First-principles data

* Se4 Sn1 W1, isolated sheet: DFT-PBE (remark: doubtful: it includes the strain energy of another functional's geometry) heat of formation -0.26 eV/atom
* CsCuBr3 (P63/mmc): DFT-PBEsol heat of formation -1.03 eV/atom
* N2 Ta1 Ti1 (P4/mmm, No. 123): PET-OMat-S (machine-learned potential) heat of formation -1.38 eV/atom
* Nb1 Se2 (I4<sub>1</sub>/a, No. 88): MACE-MPA-0 (machine-learned potential) (remark: doubtful) heat of formation -0.64 eV/atom
* GeSc4Te7 (P-3m1): vdW-DF-cx (remark: doubtful: it includes the strain energy of another functional's geometry) heat of formation -1.04 eV/atom
* AgAsCl4 (P-1): PBE+D3(BJ) heat of formation -0.44 eV/atom
* In1 Si1 (Fm-3m, No. 225): PET-OMAD-S (machine-learned potential) heat of formation 0.38 eV/atom
* Ge1 Hf1 Si1 Zr1 (Pmm2, No. 25): DFT (LDA) heat of formation -0.60 eV/atom
* C2 Ge3 (Imm2, No. 44): DFT (LDA) heat of formation 0.70 eV/atom
* Al1 Ga1 In2 Sb4 (R3m, No. 160): PET-OMat-S (machine-learned potential) heat of formation -0.11 eV/atom
* Re2 S3 Te1 (P3m1, No. 156): DFT-r2SCAN (remark: doubtful: it includes the strain energy of another functional's geometry) heat of formation -0.17 eV/atom
* Fe2 Pd1 (P-3m1, No. 164): PET-OMat-S (machine-learned potential) heat of formation 0.07 eV/atom
* Ge4 Si1 Sn3 (P3m1, No. 156): r2SCAN+SOC (remark: doubtful: it includes the strain energy of another functional's geometry) heat of formation 0.14 eV/atom
* Ge1 Si3 Ti3 Zr1 (Pm, No. 6): DFT-r2SCAN (remark: doubtful: it includes the strain energy of another functional's geometry) heat of formation -0.78 eV/atom
* TaW2ReSe8 (Pmm2): optB88-vdW (remark: doubtful: it includes the strain energy of another functional's geometry) heat of formation -0.49 eV/atom
* Cd4 Mg3 Se1 Te6 (Cm, No. 8): LAK (remark: doubtful: it includes the strain energy of another functional's geometry) heat of formation -0.78 eV/atom